Crystal; Case; Functional; Remark; max. Ar depth relative to the highest host atom (positive below, negative above) [Å]; Smallest projectile–F internuclear distance during the collision [Å]; Smallest projectile–Si internuclear distance during the collision [Å]; Largest kinetic energy acquired by a recoiling Si atom of the target [eV]; Largest kinetic energy acquired by a recoiling F atom of the target [eV]
Si(100)-(2×1), with one F on each dimer atom; one impact of a neutral 35 eV Ar atom, incident along the normal, aimed at a point 0.1 Å from the highest atom, which is F, on a line that passes 0.11 Å from F 1.5 Å above the top and 0.60 Å from Si at the top, slab at 0 K; r²SCAN molecular dynamics; one trajectory, not a mean; -1.05; 1.41; 2.65; 14.11; 16.62